Calculated properties

When an extra indium atom in fluorosilicate glass (SiOF) with F content of 7% (+1 charge state, average over supercells) is calculated with HSE06 on r²SCAN geometries (remark: not checked against measurements; the glass is a bond-switching model), the barrier to diffuse 10 Å from its lowest-energy site is 1.20 eV.

When a single interstitial Ru atom in a-HfO2 (+2 charge state, average over supercells) is calculated with PBEsol on r²SCAN geometries (remark: not checked against measurements; a learned potential made the glass; a lower path may be missing; a saddle is unconfirmed; an electronic state is unsure), the barrier to diffuse 10 Å from its lowest-energy site is 3.15 eV.

We ran HSE06 on r²SCAN geometries on an extra Cu atom in amorphous CaMgSi2O6 (charge 0, mean over cells) (remark: not checked against measurements; a learned potential made the glass) and found that its barrier to diffuse 10 Å from its lowest-energy site is 1.35 eV.

When an extra Cu atom in hydrogenated amorphous carbon (a-C:H) with 36% H (charge +1, mean over cells) is calculated with r2SCAN meta-GGA (remark: not checked against measurements; the glass is a bond-switching model), the barrier to diffuse 10 Å from its lowest-energy site is 2.15 eV.

We ran DD-PBE0 on r²SCAN geometries on a single interstitial Ba atom in a-SiO2 (+2 charge state, average over supercells) (remark: not checked against measurements; a learned potential made the glass; a lower path may be missing) and found that its barrier to diffuse 10 Å from its lowest-energy site is 1.36 eV.

When a single interstitial Cs atom in a-InGaZnO4 (+1 charge state, average over supercells) is calculated with HSE06 on r²SCAN geometries (remark: not checked against measurements; a learned potential made the glass; a lower path may be missing), the barrier to diffuse 10 Å from its lowest-energy site is 3.81 eV.

We ran HSE06 on r²SCAN geometries on an extra Li atom in amorphous SiOₓ with x = 1.75 (charge +1, mean over cells) (remark: not checked against measurements; the glass is a bond-switching model) and found that its barrier to diffuse 10 Å from its lowest-energy site is 0.70 eV.

When a single Al atom inserted into the a-Si:H network at 10 at.% H (+1 charge state, average over supercells) is calculated with DD-PBE0 on r²SCAN geometries (remark: not checked against measurements; a learned potential made the glass; an electronic state is unsure; a saddle is unconfirmed), the barrier to diffuse 10 Å from its lowest-energy site is 2.13 eV.

We ran r²SCAN+rVV10 on r²SCAN geometries on an interstitial Rb atom in organosilicate glass (SiCOH) with 25% CH2 bridges (+1 charge state, average over supercells) (remark: not checked against measurements; the glass is a bond-switching model) and found that its barrier to diffuse 10 Å from its lowest-energy site is 1.31 eV.

When a single interstitial Al atom in a-HfSiO4 (+3 charge state, average over supercells) is calculated with r²SCAN+rVV10 on r²SCAN geometries (remark: not checked against measurements; a learned potential made the glass), the barrier to diffuse 10 Å from its lowest-energy site is 3.09 eV.

We ran PBEsol on r²SCAN geometries on a single interstitial Na atom in a-SrTiO3 (+1 charge state, average over supercells) (remark: not checked against measurements; a learned potential made the glass) and found that its barrier to diffuse 10 Å from its lowest-energy site is 1.39 eV.

When an extra Sc atom in hydrogenated amorphous silicon carbonitride (SiCN:H) with 39% H (charge +1, mean over cells) is calculated with PBEsol on r²SCAN geometries (remark: not checked against measurements; the glass is a bond-switching model; an electronic state is unsure), the barrier to diffuse 10 Å from its lowest-energy site is 3.75 eV.

We ran DD-PBE0 on r²SCAN geometries on interstitial Ir in organosilicate glass (SiCOH) with a CH3/Si ratio of 2/3 (0 charge state, average over supercells) (remark: not checked against measurements; the glass is a bond-switching model; a saddle is unconfirmed; a lower path may be missing) and found that its barrier to diffuse 10 Å from its lowest-energy site is 2.09 eV.

When a single interstitial Cu atom in a-Zn2SiO4 (+2 charge state, average over supercells) is calculated with PBEsol on r²SCAN geometries (remark: not checked against measurements; a learned potential made the glass; a lower path may be missing), the barrier to diffuse 10 Å from its lowest-energy site is 2.02 eV.

When a single interstitial Ni atom in a-Al2O3 (+1 charge state, average over supercells) is calculated with HSE06 on r²SCAN geometries (remark: not checked against measurements; a learned potential made the glass; a lower path may be missing), the barrier to diffuse 10 Å from its lowest-energy site is 2.27 eV.

We ran r2SCAN meta-GGA on a single interstitial Al atom in a-SiO2 (0 charge state, average over supercells) (remark: not checked against measurements; a learned potential made the glass; a lower path may be missing; charge or spin leaves the guest in some cells) and found that its barrier to diffuse 10 Å from its lowest-energy site is 2.65 eV.

When one Li interstitial in organosilicate glass (SiCOH) with one CH3 per Si (+1 charge state, average over supercells) is calculated with r2SCAN meta-GGA (remark: not checked against measurements; the glass is a bond-switching model), the barrier to diffuse 10 Å from its lowest-energy site is 0.91 eV.

We ran r²SCAN+rVV10 on r²SCAN geometries on a single interstitial Cu atom in a-In2O3 (+2 charge state, average over supercells) (remark: not checked against measurements; a learned potential made the glass) and found that its barrier to diffuse 10 Å from its lowest-energy site is 2.06 eV.

When a single interstitial Ru atom in a-Al2SiO5 (+1 charge state, average over supercells) is calculated with HSE06 on r²SCAN geometries (remark: not checked against measurements; a learned potential made the glass), the barrier to diffuse 10 Å from its lowest-energy site is 1.90 eV.

When a single interstitial Cu atom in a-ZnSnO3 (+2 charge state, average over supercells) is calculated with PBEsol on r²SCAN geometries (remark: not checked against measurements; a learned potential made the glass), the barrier to diffuse 10 Å from its lowest-energy site is 1.61 eV.

We ran r²SCAN+rVV10 on r²SCAN geometries on a single interstitial Cu atom in a-Nb2O5 (+1 charge state, average over supercells) (remark: not checked against measurements; a learned potential made the glass) and found that its barrier to diffuse 10 Å from its lowest-energy site is 0.78 eV.

We ran PBEsol on r²SCAN geometries on an extra Al atom in amorphous InGaZnO4 (charge +3, mean over cells) (remark: not checked against measurements; a learned potential made the glass; a lower path may be missing) and found that its barrier to diffuse 10 Å from its lowest-energy site is 3.15 eV.

When an extra Mo atom in amorphous SiOₓ with x = 1.5 (charge 0, mean over cells) is calculated with HSE06 on r²SCAN geometries (remark: not checked against measurements; the glass is a bond-switching model; an electronic state is unsure), the barrier to diffuse 10 Å from its lowest-energy site is 4.16 eV.

We ran HSE06 on r²SCAN geometries on an extra K atom in amorphous CaMgSi2O6 (charge +1, mean over cells) (remark: not checked against measurements; a learned potential made the glass) and found that its barrier to diffuse 10 Å from its lowest-energy site is 2.31 eV.

When an extra Li atom in amorphous GeO2 (charge +1, mean over cells) is calculated with HSE06 on r²SCAN geometries (remark: not checked against measurements; a learned potential made the glass), the barrier to diffuse 10 Å from its lowest-energy site is 0.77 eV.

We ran HSE06 on r²SCAN geometries on a single Al interstitial in amorphous SiOₓ, x = 1.5 (+1 charge state, average over supercells) (remark: not checked against measurements; the glass is a bond-switching model) and found that its barrier to diffuse 10 Å from its lowest-energy site is 2.05 eV.

When a single interstitial Na atom in a-Al2SiO5 (+1 charge state, average over supercells) is calculated with HSE06 on r²SCAN geometries (remark: not checked against measurements; a learned potential made the glass), the barrier to diffuse 10 Å from its lowest-energy site is 1.60 eV.

When a single interstitial Ru atom in a-LaAlO3 (0 charge state, average over supercells) is calculated with HSE06 on r²SCAN geometries (remark: not checked against measurements; a learned potential made the glass), the barrier to diffuse 10 Å from its lowest-energy site is 2.32 eV.

When interstitial Cu in organosilicate glass (SiCOH) with a CH3/Si ratio of 2/3 (+1 charge state, average over supercells) is calculated with r²SCAN+rVV10 on r²SCAN geometries (remark: not checked against measurements; the glass is a bond-switching model), the barrier to diffuse 10 Å from its lowest-energy site is 0.79 eV.

We ran HSE06 on r²SCAN geometries on an extra In atom in porous organosilicate dielectric (SiCOH) with 2 CH3 : 3 Si (+1 charge state, average over supercells) (remark: not checked against measurements; the glass is a bond-switching model) and found that its barrier to diffuse 10 Å from its lowest-energy site is 0.36 eV.

When amorphous silicon oxycarbide with 9% C and without H, containing one interstitial Na atom (+1 charge state, average over supercells) is calculated with r2SCAN meta-GGA (remark: not checked against measurements; the glass is a bond-switching model), the barrier to diffuse 10 Å from its lowest-energy site is 0.60 eV.

When an extra Co atom in porous organosilicate glass (SiCOH) with two methyl groups to three Si (charge +1, mean over cells) is calculated with DD-PBE0 on r²SCAN geometries (remark: not checked against measurements; the glass is a bond-switching model; a saddle is unconfirmed; a lower path may be missing), the barrier to diffuse 10 Å from its lowest-energy site is 0.93 eV.